{"formula": "BaSrSn2Se4", "sg": "P2/m", "xc": "PET-MAD-S 1.6 (machine-learned potential)", "softest optical mode frequency at q = 0 (negative if unstable) [cm⁻¹]": -36.95}
{"formula": "tetragonal TiPbSe", "sg": "P4/nmm", "xc": "PET-OMAD-S (machine-learned potential)", "softest optical mode frequency at q = 0 (negative if unstable) [cm⁻¹]": -27.63}
{"formula": "PtGa2SnO6", "sg": "R3", "xc": "DFT (PBEsol)", "softest optical mode frequency at q = 0 (negative if unstable) [cm⁻¹]": -108.0}
{"formula": "Cr3W2", "sg": "C2/m", "xc": "DFT (PBEsol)", "softest optical mode frequency at q = 0 (negative if unstable) [cm⁻¹]": 134.1}
{"formula": "hexagonal Y3PdIn5", "sg": "P-62m", "xc": "r2SCAN meta-GGA", "softest optical mode frequency at q = 0 (negative if unstable) [cm⁻¹]": 69.49}
{"formula": "tetragonal CsFe2Bi2", "sg": "I4/mmm", "xc": "r2SCAN meta-GGA", "softest optical mode frequency at q = 0 (negative if unstable) [cm⁻¹]": 49.85}
{"formula": "MoCoIrGe", "sg": "F-43m", "xc": "DFT (PBEsol)", "softest optical mode frequency at q = 0 (negative if unstable) [cm⁻¹]": 166.2}
{"formula": "tetragonal ScCu4P2", "sg": "P42/mnm", "xc": "PET-OMat-S (machine-learned potential)", "softest optical mode frequency at q = 0 (negative if unstable) [cm⁻¹]": 90.54}
{"formula": "orthorhombic TaW5Nb", "sg": "Fmm2", "xc": "DFT (PBEsol)", "softest optical mode frequency at q = 0 (negative if unstable) [cm⁻¹]": 51.44}
{"formula": "orthorhombic MnFe5Pd2", "sg": "Pmmm", "xc": "SevenNet-0 (machine-learned potential)", "remark": "doubtful: it relaxed to a cell whose proportions differ from the given one's by over 8%", "softest optical mode frequency at q = 0 (negative if unstable) [cm⁻¹]": -125.7}
{"formula": "TiVPt14", "sg": "Imm2", "xc": "SevenNet-0 (machine-learned potential)", "softest optical mode frequency at q = 0 (negative if unstable) [cm⁻¹]": 26.14}
{"formula": "NbV2Sb", "sg": "Ama2", "xc": "HSE06 hybrid DFT", "softest optical mode frequency at q = 0 (negative if unstable) [cm⁻¹]": 109.0}
{"formula": "AgInP2SeS5", "sg": "P1", "xc": "PET-MAD-S 1.6+D3(BJ) (machine-learned potential)", "softest optical mode frequency at q = 0 (negative if unstable) [cm⁻¹]": 23.25}
{"formula": "tetragonal Pb3CdSSe3", "sg": "P4mm", "xc": "vdW-DF2", "softest optical mode frequency at q = 0 (negative if unstable) [cm⁻¹]": -46.35}
{"formula": "orthorhombic Ba7Y3O2", "sg": "Cmmm", "xc": "r2SCAN meta-GGA", "remark": "doubtful: it relaxed to a cell whose proportions differ from the given one's by over 8%", "softest optical mode frequency at q = 0 (negative if unstable) [cm⁻¹]": -40.74}
{"formula": "monoclinic KLi3H4Se4", "sg": "P2", "xc": "PET-OMAD-S (machine-learned potential)", "softest optical mode frequency at q = 0 (negative if unstable) [cm⁻¹]": 28.83}
{"formula": "Nb5W4Ta", "sg": "P4/mmm", "xc": "SevenNet-l3i5 (machine-learned potential)", "softest optical mode frequency at q = 0 (negative if unstable) [cm⁻¹]": 37.16}
{"formula": "orthorhombic SrPbPBr", "sg": "Pmm2", "xc": "rVV10", "softest optical mode frequency at q = 0 (negative if unstable) [cm⁻¹]": -31.03}
{"formula": "cubic Cd6Si2NF", "sg": "Fm-3m", "xc": "PET-MAD-S 1.6 (machine-learned potential)", "softest optical mode frequency at q = 0 (negative if unstable) [cm⁻¹]": -98.24}
{"formula": "orthorhombic Ni5Cu2Al7", "sg": "Cmmm", "xc": "PET-OMat-S (machine-learned potential)", "softest optical mode frequency at q = 0 (negative if unstable) [cm⁻¹]": 46.60}
{"formula": "monoclinic LaScO3", "sg": "P2/c", "xc": "DFT (PBEsol)", "softest optical mode frequency at q = 0 (negative if unstable) [cm⁻¹]": -67.61}
{"formula": "InGa2BSb4", "sg": "P-4m2", "xc": "MACE-MPA-0 (machine-learned potential)", "softest optical mode frequency at q = 0 (negative if unstable) [cm⁻¹]": 39.45}
{"formula": "tetragonal UCo2Ge2", "sg": "I4/mmm", "case": "+2.4% equibiaxial strain in (001), other strain components zero", "xc": "DFT (PBEsol)", "softest optical mode frequency at q = 0 (negative if unstable) [cm⁻¹]": 87.05}
{"formula": "Mg2Zr3O8", "sg": "C2/m", "xc": "SevenNet-l3i5 (machine-learned potential)", "softest optical mode frequency at q = 0 (negative if unstable) [cm⁻¹]": 84.87}
{"formula": "cubic Rh7Cd", "sg": "Fm-3m", "xc": "WC", "softest optical mode frequency at q = 0 (negative if unstable) [cm⁻¹]": 97.25}
{"formula": "tetragonal Hf5MoNi4", "sg": "P4/mmm", "xc": "DFT (PBEsol)", "softest optical mode frequency at q = 0 (negative if unstable) [cm⁻¹]": 38.54}
{"formula": "SrV10O15", "sg": "Cmce", "case": "+3% uniaxial strain along [010], other dimensions held", "xc": "DFT (PBEsol)", "softest optical mode frequency at q = 0 (negative if unstable) [cm⁻¹]": -35.52}
{"formula": "triclinic C4H12F4O2S2Sn2", "sg": "P-1", "case": "pressure: 1.5 GPa", "xc": "rVV10", "softest optical mode frequency at q = 0 (negative if unstable) [cm⁻¹]": 59.93}
{"formula": "Ba2HfO4", "sg": "I4/mmm", "xc": "DFT (PBEsol)", "softest optical mode frequency at q = 0 (negative if unstable) [cm⁻¹]": 83.39, "ε_∞ (isotropic average)": 4.446, "long-wavelength index of refraction (isotropic average)": 2.109, "double refraction (n_e − n_o)": 0.030}
{"formula": "triclinic C8H7BrSe2", "sg": "P-1", "xc": "rVV10", "softest optical mode frequency at q = 0 (negative if unstable) [cm⁻¹]": 21.37}
{"formula": "trigonal Hg5ZnS2Te4", "sg": "P3m1", "xc": "Stillinger-Weber (force field)", "softest optical mode frequency at q = 0 (negative if unstable) [cm⁻¹]": 21.00}
{"formula": "tetragonal BaCuPSe4", "sg": "I-4", "xc": "SevenNet-l3i5 (machine-learned potential)", "softest optical mode frequency at q = 0 (negative if unstable) [cm⁻¹]": 29.15}